With r²SCAN+SOC, we obtain for AlGa₃La (I4mm, tetragonal) a density of states N(E) averaged over approximately EF ± 0.2 eV of 0.330 states/eV per atom. With r²SCAN+D3(BJ)-ATM, we obtain for GaInB₂N₄ (Amm2, orthorhombic) a static relative permittivity of 17.2. Calculations on PdCu2 (C2/m) (at 2 GPa) with GGA-PBEsol yield a volume per atom of 12.4 Å^3/atom. Calculations on Ga₃InN₂As₂ (P3m1, trigonal) with PET-OMat-S (machine-learned potential) yield a minimum optical phonon frequency ω_min at the Γ point (imaginary modes negative) of 30.80 cm^-1.